Q: What does PET-OMat-S (machine-learned potential) give for NbP3Ta2 (#164)?
A: The min. optical phonon freq. at Γ (imag. as negative) is 56.22 1/cm.

Q: What does DFT (PBE) give for gallium(III) oxide (#160)?
A: The min. optical phonon freq. at Γ (imag. as negative) is 120.3 1/cm.

Task: estimate the PET-OMat-S+D3(BJ) (machine-learned potential) result for iron diboride (#62) ((010) plane strained biaxially by +1%).
Answer: min. optical phonon freq. at Γ (imag. as negative) 219.9 1/cm

Q: What does r²SCAN+D3(BJ) give for ordered Na2S0.5Se0.5 (#123) ((001) plane strained biaxially by -2%)?
A: The min. optical phonon freq. at Γ (imag. as negative) is 125.4 1/cm.

Q: What does PET-OMat-S (machine-learned potential) give for AgCo2 (P-3m1)?
A: The min. optical phonon freq. at Γ (imag. as negative) is 71.77 1/cm.

Q: What does DFT (PBE) give for a two-dimensional (2D) nanosheet of carbon (-1% in-plane uniaxial strain perpendicular to the shortest lattice vector)?
A: The min. optical phonon freq. at Γ (imag. as negative) is 869.9 1/cm.

Q: What does PET-OMat-S (machine-learned potential) give for GeSi4Sn (#44) ((001) plane strained biaxially by -1.5%)?
A: The min. optical phonon freq. at Γ (imag. as negative) is 75.36 1/cm.

Task: estimate the PET-OMat-S (machine-learned potential) result for HfSi4TiV2 (#6).
Answer: min. optical phonon freq. at Γ (imag. as negative) 135.3 1/cm

Q: What does DFT (r2SCAN) give for As2B3P (#44) (+2.4% biaxial strain in (100), no Poisson relaxation)?
A: The min. optical phonon freq. at Γ (imag. as negative) is 188.9 1/cm.

Q: What does PET-OMAD-S (machine-learned potential) give for AsGaInP (#156) (+2.4% biaxial strain in (0001), no Poisson relaxation)?
A: The min. optical phonon freq. at Γ (imag. as negative) is 55.34 1/cm.

Task: estimate the optB88-vdW result for ordered Sc0.5In0.5N (#166).
Answer: min. optical phonon freq. at Γ (imag. as negative) 130.9 1/cm

Q: What does PET-MAD-S 1.6 (machine-learned potential) give for TiSeN2S (I-4m2)?
A: The min. optical phonon freq. at Γ (imag. as negative) is -184.2 1/cm.